First-principles data

Si(111):H (one H per top Si atom) after exchange of 7.8 H per nm² for F, one impact of a neutral 50 eV Ar atom, incident along the surface normal, aim point 0.1 Å from the topmost Si, trajectory 0.10 Å from F (1.6 Å above the top) and 0.10 Å from a top Si, T = 0 K, depth measured down from the topmost host atom (negative above) by r2SCAN molecular dynamics (remark: the slab is thin for this impact; one trajectory, not a mean) => depth z of the projectile 0.8 fs into the simulation -4.83 angstrom, depth z of the projectile 5 fs into the simulation -4.18 angstrom, depth z of the projectile 9.2 fs into the simulation -3.53 angstrom, depth z of the projectile 13.5 fs into the simulation -2.92 angstrom, depth z of the projectile 17.2 fs into the simulation -2.51 angstrom, depth z of the projectile 20.7 fs into the simulation -2.28 angstrom
bare α-quartz SiO2(0001), closed by siloxane bridges, one impact of a neutral 50 eV Ar atom, θ = 0° from the surface normal, impact parameter b = 1.66 Å (O, top layer) and 1.59 Å (O, depth 0.2 Å), T_slab = 0 K, depth = 0 at the topmost host atom, negative above by r2SCAN molecular dynamics (remark: one trajectory, not a mean) => depth z of the projectile 0.8 fs into the simulation -2.87 angstrom, depth z of the projectile 5 fs into the simulation -2.22 angstrom, depth z of the projectile 9.2 fs into the simulation -1.57 angstrom, depth z of the projectile 13.5 fs into the simulation -0.92 angstrom, depth z of the projectile 18.2 fs into the simulation -0.28 angstrom, depth z of the projectile 23.3 fs into the simulation 0.36 angstrom
bare W(100) surface, one impact of a neutral 25 eV He atom, θ = 0° from the surface normal, impact parameter b = 0.90 Å (W, top layer) and 1.31 Å (W, depth 1.5 Å), T_slab = 0 K, depth = 0 at the topmost host atom, negative above by r2SCAN molecular dynamics (remark: one trajectory, not a mean) => depth z of the projectile 0.4 fs into the simulation -3.37 angstrom, depth z of the projectile 2.2 fs into the simulation -2.72 angstrom, depth z of the projectile 4.1 fs into the simulation -2.07 angstrom, depth z of the projectile 6 fs into the simulation -1.42 angstrom, depth z of the projectile 8.1 fs into the simulation -0.78 angstrom, depth z of the projectile 10.5 fs into the simulation -0.29 angstrom
free sheet of graphene, one impact of a neutral 25 eV F atom, incident along the normal, on a line that passes 1.10 Å from C at the top and 1.11 Å from C at the top, slab at 0 K, depths below the host's highest atom, negative above it by r2SCAN molecular dynamics (remark: one trajectory, not a mean) => depth z of the projectile 35.2 fs into the simulation 0.15 angstrom, depth z of the projectile 46.2 fs into the simulation 0.51 angstrom, depth z of the projectile 68.6 fs into the simulation 1.70 angstrom, depth z of the projectile 77.2 fs into the simulation 2.33 angstrom, depth z of the projectile 85.9 fs into the simulation 2.94 angstrom, depth z of the projectile 104.3 fs into the simulation 4.19 angstrom